Calculated properties

ZrTe2 (P-3m1), atomically thin sheet, 4L | PBE+D3(BJ) | mean density of states in a window of roughly ±0.2 eV centred on EF: 0.336 states/eV per atom
layered CoLiO2, Zn on the Co site (Zn_Co), 1 in every 7 substituted | DFT-PBEsol | net spin magnetization integrated over the cell: 0.999 μB | largest on-site spin moment: 0.137 μB
Al2O3 (Pnnm), (010) face, 9.7-Å-thick slab | MACE-MPA-0 (machine-learned potential) | specific surface energy: 1.61 J m-2; vs experiment: Al2O3 (phase not stated): mean surface energy = 0.9 J/m²
rhombohedral Sb, (11-20) face, 17.3-Å-thick slab | DFT-PBEsol | mean density of states in a window of roughly ±0.2 eV centred on EF: 0.320 states/eV per atom
Nb4P4SeS3 (C2) | PET-MAD-S 1.6 (machine-learned potential) | bulk elastic modulus: 131 GPa
Zn3CdS2Se2 (P3m1), (11-20) face, 8.0-Å-thick slab | revPBE (remark: doubtful: it includes the strain energy of another functional's geometry) | specific surface energy: 0.22 J m-2
Ga2TaScAs2 (F222), (110) face, 6.6-Å-thick slab | DFT-PBEsol | WF: 4.24 eV
Ba2S3 (I41md) | DFT (r2SCAN) | calculated minimum direct band gap: 1.921 eV
WTe2, atomically thin sheet | hybrid DFT (HSE06) | ionization energy: 5.03 eV
MnPtPd2Ni4 (P4mm), Ag substituting for Pt, 1 in 4 | DFT-PBEsol | mean density of states in a window of roughly ±0.4 eV centred on EF: 1.300 states/eV per atom | DOS spin polarization near EF: -22.00 % | net spin magnetization integrated over the cell: 25.18 μB | largest on-site spin moment: 3.249 μB
MnP-type PtGe (Pnma), (100) face, 11.7-Å-thick slab | DFT-PBE | specific surface energy: 1.25 J m-2
Hf4Se3S5 (Cm) | PBE+D3(BJ) | average spacing between neighboring layers: 5.932 angstrom
NaCl-type LaO, N on the O site (N_O), 1 in every 16 substituted | DFT-PBEsol | unit-cell parameter a: 5.108 angstrom | average bond length at the dopant site (6 nearest neighbors): 2.540 angstrom | lattice volume change on a per-atom basis: 0.552 %
MoGeSi (Cmcm), (001) face, 7.0-Å-thick slab | DFT-PBE | WF: 4.22 eV
NiSi2 (Fm-3m), Co substituting for Ni, 1 in 16 | AM05 (remark: doubtful: it includes the strain energy of another functional's geometry) | substitution energy E_sub: -0.71 eV
BiSc2O4Br, film with its surfaces parallel to the (101) planes, ca. 7 Å thick, in the ordered crystal's own setting, outermost O sites occupied by S | DFT-PBEsol | ionization energy: 6.52 eV
β-Ga2O3 (C2/m), (100) face, 6.1-Å-thick slab | PBE0@PBE | ionization energy: 8.78 eV
ZnAlInO4 (R3m) | LDA+U | calculated energy band gap: 2.33 eV
Zn3MgS3Te (Amm2) | PBE0@PBE | calculated energy band gap: 2.71 eV
delta′-NbN, (10-10) face, 10.2-Å-thick slab | DFT-PBEsol | mean density of states in a window of roughly ±0.2 eV centred on EF: 0.495 states/eV per atom
AgK2Sb (Cmcm) | DFT-PBE | ΔHf: -0.41 eV/atom
pyrite-type RuS2 (Pa-3), (001) face, 8.4-Å-thick slab | DFT (r2SCAN) | ionization energy: 5.13 eV
SnHfSe4 (P2/m) | PBE+D3(BJ) | atomic volume: 25.2 Å³ per atom
Al3GaAs4 (Cm), (010) face, 6.0-Å-thick slab | HSE06@PBE | calculated energy band gap: 1.59 eV; vs experiment: bulk Ga0.25Al0.75As (alloy, F-43m): band gap = 2.0 eV (300 K, indirect, Schottky barrier photoresponse)
SnPt4Y4Ge3 (P-43m) | MACE-MPA-0 (machine-learned potential) | highest Γ-point phonon frequency of the simulation cell: 173.2 cm^-1
Cu4Ni (R-3m), (10-11) face, 4.3-Å-thick slab | DFT-PBEsol | WF: 4.71 eV
Ti2CN (Pmmn), (010) face, 6.4-Å-thick slab | DFT-PBEsol | WF: 3.50 eV
rutile-type ZrO2, F on the O site (F_O), 1 in every 16 substituted | SevenNet-l3i5 (machine-learned potential) | substitution energy E_sub: 0.20 eV
C49 HfGe2, neutral interstitial B (B_i), simulation box of 30 atoms | DFT-PBEsol | mean density of states in a window of roughly ±0.4 eV centred on EF: 0.295 states/eV per atom
alpha-CdSO4 (Pmn21), (100) surface, 9.8 Å film | r²SCAN+D3(BJ) | ionization energy: 7.92 eV
SnSi4C5 (P3m1) | DFT-PBEsol | unit-cell parameter a: 3.175 angstrom | cell parameter along the c axis: 13.06 angstrom
Fe5Co2Ni3 (P2/m), (110) surface, 4.3 Å film | DFT-PBEsol | total magnetic moment per atom: 1.90 Bohr magnetons per atom